wurtzite ZnS
functional: DFT (PBE)
frequency of the lowest Γ-point optical mode (negative values denote imaginary frequencies): 66.95 1/cm
average ε_∞: 5.846
experiment: ZnS (sphalerite, F-43m): electronic permittivity 5.2